First-principles data

Formula; Space group; System; Functional; Remark; Result
AmSb; Fm-3m; (100) surface, ending in AmSb over AmSb; r2SCAN+rVV10; -; workfunction 4.21 eV
tetragonal LaMn₄Al₈; I4/mmm; (100) surface, terminated by LaAl₄ over Al; r2SCAN; -; workfunction 3.94 eV
monoclinic KBiP₂S₇; P2₁/c; (100) surface, terminated by S over S and BiS, from the bulk band edges; HSE06; -; valence band maximum below the vacuum level 7.06 eV
trigonal BaCu₂GeSe₄; P3₁21; F replacing Se (FSe), site 6c at 0.04 0.53 0.05; r2SCAN+rVV10 with HSE06 band edges; -; "transition level (-/+) above Ev 0.81 eV; transition level (-/+) below Ec 0.86 eV"
tetragonal YPd₂Ge₂; I4/mmm; -; r2SCAN; -; formation enthalpy -0.84 eV atom⁻¹
orthorhombic lanthanum triiodide; Cmcm; (001) surface, terminated by I over LaI, from the bulk band edges; r2SCAN+rVV10; -; valence band maximum below the vacuum level 6.41 eV
LiGaSi₂O₆ clinopyroxene; C2/c; Li-on-Ga antisite (LiGa); r2SCAN with HSE06 band edges; The perfect crystal gains by a distortion that a defect or a carrier set off in another calculation, so it is probably unstable at 0 K, and these numbers are for the undistorted form; "number of unpaired electrons per defect of charge +1 1; number of unpaired electrons per defect of charge -1 1; number of unpaired electrons per defect of charge -2 0.00"
Zn0.629Pb0.371Te; F-43m; random alloy; r2SCAN+rVV10; The cell didn't keep the structure that is given, since its atoms moved up to 1.3 Å from their sites and it was strained by 11%, so its values are those of a distorted form; mean atomic volume 31.7 A^3/atom
orthorhombic ordered Hg₀.₅Cd₀.₅S; Pmn2₁; Fe replacing Cd (FeCd); r2SCAN+rVV10 with HSE06 band edges; -; "0–0 transition energy for hole capture starting from charge state 0 0.93 eV; Franck-Condon shift dFC for capture of a hole by a center of charge 0 0.23 eV; average phonon energy for hole capture in charge state 0 30 meV; lower bound on the Huang–Rhys factor S for hole capture in charge state 0 7.6; classical activation energy for non-radiative capture of a hole by the defect with charge 0 0.54 eV; free-to-bound emission peak (radiative hole capture, initial q = 0) 0.70 eV"
BeGeN2; I-42d; C on N's site; r2SCAN with HSE06 band edges; -; "0–0 transition energy for electron capture starting from charge state 0 2.85 eV; lattice reorganization energy λ (e⁻ capture, initial q = 0) 0.83 eV; average phonon energy for electron capture in charge state 0 83 meV; lower limit of the Huang-Rhys parameter for electron capture at q = 0 10.1; classical electron capture barrier for charge state 0 1.21 eV; PL peak position for radiative electron capture by the 0 charge state 2.01 eV"
rhombohedral Ca₃MoO₆; R3̄; (213̄4) surface, terminated by Ca over CaO₃, from the bulk band edges; HSE06; -; valence band maximum below the vacuum level 6.31 eV
brannerite-type zinc metavanadate; -; O vacancy (Vac_O), site 4i at 0.31 0 0.43; r2SCAN with HSE06 band edges; further charges may be stable; "0–0 transition energy for hole capture starting from charge state +1 2.21 eV; Franck-Condon shift dFC for capture of a hole by a center of charge +1 0.51 eV; average phonon energy for hole capture in charge state +1 90 meV; lower bound on the Huang–Rhys factor S for hole capture in charge state +1 5.6; classical activation energy for non-radiative capture of a hole by the defect with charge +1 1.43 eV; free-to-bound emission peak (radiative hole capture, initial q = +1) 1.71 eV"
α-calcium fluoride; -; Y-Na pair (YCa–NaCa); HSE06; -; "net spin magnetic moment ms at defect charge +1 1 μ_B; net spin magnetic moment ms at defect charge 0 0 μ_B"
orthorhombic hafnium diphosphide; Pnma; -; r2SCAN; -; mean atomic volume 16.4 A^3/atom
YbNi2Ge2; I4/mmm; (103) surface, ending in Ni over Ge; r2SCAN; -; perpendicular relaxation of the outermost nickel atoms away from the slab's central plane -0.42 Å
tetragonal ordered MgTe₀.₈S₀.₂; I4̄m2; Mg/Te site exchange, charge: 0; r2SCAN+rVV10; ends as another defect, in which an exchanged atom lies far from the site that it was given; ΔE for site exchange of a nearby atom pair 5.64 eV
BaV2TeO8; P21/c; F on O's site, site 4e at 0.37 0.54 0.95; HSE06; -; "donor level (0/+) above Ev 2.00 eV; donor level (0/+) below Ec 1.88 eV"
monoclinic magnesium dimolybdate; P2₁/c; neutral Mo vacancy (VMo), site 4e at 0.29 0.13 0.13, Mo-rich; r2SCAN; -; energy of formation 11.12 eV
orthorhombic CsCdP₃O₉; Pnma; Cd-on-Cs antisite (CdCs); r2SCAN with HSE06 band edges; -; "donor level (0/+) above Ev 3.76 eV; donor level (0/+) below Ec 2.67 eV; acceptor level (-/0) above Ev 4.35 eV; acceptor level (-/0) below Ec 2.07 eV"
orthorhombic La₄Au₃Ge; Pmm2; (001) surface, terminated by La over Au and Au and, on the other side, terminated by La over Au and Ge; r2SCAN; -; "surface energy averaged over both terminations 0.71 J m⁻²; average isotropic surface stress (positive = tensile) 1.2 N/m"
tetragonal In₂TeSe₄; I4/m; In vacancy (VIn), in the growth that favours it most; r2SCAN+rVV10 with HSE06 band edges; -; "defect formation energy of the +3 charge state for EF at the valence band edge 2.34 eV; defect formation energy of the +2 charge state for EF at the valence band edge 2.13 eV; defect formation energy of the +1 charge state for EF at the valence band edge 2.07 eV; defect formation energy of the 0 charge state for EF at the valence band edge 2.23 eV; defect formation energy of the -1 charge state for EF at the valence band edge 2.66 eV"
AgCuHgSiS4; I-4; Hg on Ag's site, in the growth that favours it most; r2SCAN with HSE06 band edges; -; "defect formation energy of the +1 charge state for EF at the valence band edge -0.60 eV; defect formation energy of the 0 charge state for EF at the valence band edge 0.84 eV; defect formation energy of the -1 charge state for EF at the valence band edge 2.62 eV"
t-zirconium dioxide; -; Mo replacing Zr (MoZr); DD-RSH-CAM; -; "double donor level (+/2+) above Ev 3.14 eV; double donor level (+/2+) below Ec 3.52 eV; donor level (0/+) above Ev 3.38 eV; donor level (0/+) below Ec 3.27 eV; acceptor level (-/0) above Ev 5.38 eV; acceptor level (-/0) below Ec 1.28 eV"
GaAl3N4; Cm; C on N's site, site 2a at 0.44 0 0.76; HSE06; -; "transition level (+/3+) above Ev 0.18 eV; transition level (+/3+) below Ec 4.71 eV; donor level (0/+) above Ev 0.69 eV; donor level (0/+) below Ec 4.20 eV; acceptor level (-/0) below Ec 3.41 eV"
rhombohedral KPO₂NH; R3̄; (112̄0) surface, terminated by K over O, from the bulk band edges; r2SCAN; -; valence band maximum below the vacuum level 6.04 eV
tetragonal USbTe; P4/nmm; (100) surface, terminated by USbTe over USbTe; r2SCAN+rVV10; -; on-site magnetic moment μ of the outermost U atoms 2.67 μ_B
tetragonal BeCdGe₂P₄; I4̄; Pm replacing Cd (PmCd); r2SCAN with HSE06 band edges; -; FWHM at 300 K of the luminescence from hole capture by a centre of charge -1 0.31 eV
triclinic LiVCl₄; P1̄; -; r2SCAN+U+rVV10; -; "V–Cl nearest-neighbor distance 2.33 Å; Li–Cl nearest-neighbor distance 2.47 Å"
Ba3SrS4; P4/mmm; (001) surface, ending in SrS over BaS, from the bulk band edges; HSE06; -; electron affinity (EA) 2.33 eV
CdZn4Se4S; Imm2; Sm on Cd's site, in the growth that favours it most; r2SCAN with HSE06 band edges; -; "defect formation energy of the +1 charge state for EF at the valence band edge -0.27 eV; defect formation energy of the 0 charge state for EF at the valence band edge 2.00 eV"
h-boron nitride; P6₃/mmc; N-on-B antisite (NB), in the growth that favours it most; r2SCAN+rVV10 with HSE06 band edges; "further charges may be stable; The perfect crystal gains by a distortion that a defect or a carrier set off in another calculation, so it is probably unstable at 0 K, and these numbers are for the undistorted form"; "defect formation energy of the +2 charge state for EF at the valence band edge 3.72 eV; defect formation energy of the +1 charge state for EF at the valence band edge 4.08 eV; defect formation energy of the 0 charge state for EF at the valence band edge 5.94 eV"
Ti4NiC2; Cmcm; (010) surface, ending in 2 Ti over Ti; r2SCAN; -; workfunction 3.75 eV